{"compound": "AgAu6In2", "space_group": "P42/mnm", "method": "r2SCAN", "lowest zone-centre optic mode frequency (negative when imaginary) [cm⁻¹]": 32.99}
{"compound": "HfMo2Ga2", "space_group": "P4/mbm", "method": "PET-MAD-S 1.6 (machine-learned potential)", "lowest zone-centre optic mode frequency (negative when imaginary) [cm⁻¹]": 75.09}
{"compound": "La4SSe5", "space_group": "Immm", "method": "PET-OMat-S (machine-learned potential)", "lowest zone-centre optic mode frequency (negative when imaginary) [cm⁻¹]": 29.44}
{"compound": "Fe4MnNi5", "space_group": "P4/m", "method": "PBEsol", "lowest zone-centre optic mode frequency (negative when imaginary) [cm⁻¹]": 179.9}
{"compound": "Hg2Zn3Se3Te2", "space_group": "R3m", "method": "PBEsol", "lowest zone-centre optic mode frequency (negative when imaginary) [cm⁻¹]": 18.78}
{"compound": "Cu2MgSe2", "space_group": "R-3m", "method": "PBEsol", "lowest zone-centre optic mode frequency (negative when imaginary) [cm⁻¹]": 64.28}
{"compound": "PdPtTe4", "space_group": "C2/m", "method": "MACE-MPA-0 (machine-learned potential)", "lowest zone-centre optic mode frequency (negative when imaginary) [cm⁻¹]": 31.01}
{"compound": "C4HfZr5", "space_group": "C2/m", "method": "PBEsol", "lowest zone-centre optic mode frequency (negative when imaginary) [cm⁻¹]": 142.8}
{"compound": "AlAu2BaGa", "space_group": "P4/nmm", "method": "MACE-MPA-0 (machine-learned potential)", "lowest zone-centre optic mode frequency (negative when imaginary) [cm⁻¹]": 24.30}
{"compound": "LaMgNi2P2", "space_group": "P-3m1", "method": "PET-OMat-S (machine-learned potential)", "lowest zone-centre optic mode frequency (negative when imaginary) [cm⁻¹]": 117.1}
{"compound": "Fe2NiPt", "space_group": "I4/mmm", "method": "EAM (force field)", "lowest zone-centre optic mode frequency (negative when imaginary) [cm⁻¹]": 137.8}
{"compound": "Al2B4N5P", "space_group": "R3", "method": "PET-MAD-S 1.6+D3(BJ) (machine-learned potential)", "lowest zone-centre optic mode frequency (negative when imaginary) [cm⁻¹]": 61.55}
{"compound": "BiSb3Se4Te2", "space_group": "Cm", "method": "PET-OMat-S+D3(BJ) (machine-learned potential)", "lowest zone-centre optic mode frequency (negative when imaginary) [cm⁻¹]": 38.27}
{"compound": "GaIrRuV", "space_group": "F-43m", "method": "PBEsol", "lowest zone-centre optic mode frequency (negative when imaginary) [cm⁻¹]": 179.4}
{"compound": "HfMoN", "space_group": "P4/nmm", "method": "PBEsol", "lowest zone-centre optic mode frequency (negative when imaginary) [cm⁻¹]": 122.9}
{"compound": "B2Hf2Mn", "space_group": "P4/mbm", "method": "SevenNet-l3i5 (machine-learned potential)", "lowest zone-centre optic mode frequency (negative when imaginary) [cm⁻¹]": 78.14}
{"compound": "PdRb2SSe", "space_group": "Imm2", "method": "PET-OMAD-S (machine-learned potential)", "lowest zone-centre optic mode frequency (negative when imaginary) [cm⁻¹]": 57.53}
{"compound": "Au2BrI", "space_group": "P42cm", "method": "optB88-vdW", "lowest zone-centre optic mode frequency (negative when imaginary) [cm⁻¹]": 13.55}
{"compound": "MgScZr", "space_group": "P4/nmm", "method": "PBEsol", "lowest zone-centre optic mode frequency (negative when imaginary) [cm⁻¹]": 72.37}
{"compound": "CaCuGa2Pt", "space_group": "I-4m2", "method": "PET-OMAD-S (machine-learned potential)", "lowest zone-centre optic mode frequency (negative when imaginary) [cm⁻¹]": 56.96}
{"compound": "HfS6SnTi", "space_group": "R3", "method": "r2SCAN+D3(BJ)", "lowest zone-centre optic mode frequency (negative when imaginary) [cm⁻¹]": 39.97}
{"compound": "Nb2MoZn", "space_group": "P4/mmm", "method": "PBEsol", "lowest zone-centre optic mode frequency (negative when imaginary) [cm⁻¹]": 138.5}
{"compound": "Ba2Ag6In", "space_group": "P-3m1", "method": "MACE-MPA-0 (machine-learned potential)", "lowest zone-centre optic mode frequency (negative when imaginary) [cm⁻¹]": 50.73}
{"compound": "Ag6Au3In2", "space_group": "C2/m", "method": "PET-OMAD-S (machine-learned potential)", "lowest zone-centre optic mode frequency (negative when imaginary) [cm⁻¹]": 42.04}
{"compound": "Ag8Pt", "space_group": "I4/mmm", "method": "PET-OMAD-S (machine-learned potential)", "lowest zone-centre optic mode frequency (negative when imaginary) [cm⁻¹]": 92.86}
{"compound": "MoTaW2", "space_group": "F-43m", "method": "PET-OMat-S (machine-learned potential)", "lowest zone-centre optic mode frequency (negative when imaginary) [cm⁻¹]": 165.5}
{"compound": "CoO6PbRu", "space_group": "P312", "method": "PBEsol", "lowest zone-centre optic mode frequency (negative when imaginary) [cm⁻¹]": 69.77}
{"compound": "SnGe4Se2Te3", "space_group": "R3m", "method": "PBEsol", "lowest zone-centre optic mode frequency (negative when imaginary) [cm⁻¹]": 25.80}
{"compound": "N6YZr5", "space_group": "C2/m", "method": "PBEsol", "lowest zone-centre optic mode frequency (negative when imaginary) [cm⁻¹]": 148.3}
{"compound": "Ca2CuFeO3Se", "space_group": "P4/nmm", "method": "r2SCAN", "lowest zone-centre optic mode frequency (negative when imaginary) [cm⁻¹]": 26.86}
{"compound": "MoSeTe", "space_group": "Pnnm", "method": "PET-MAD-S 1.6+D3(BJ) (machine-learned potential)", "lowest zone-centre optic mode frequency (negative when imaginary) [cm⁻¹]": 20.73}
{"compound": "Ti5ZnGa2", "space_group": "I4/mmm", "method": "PBEsol", "lowest zone-centre optic mode frequency (negative when imaginary) [cm⁻¹]": 133.8}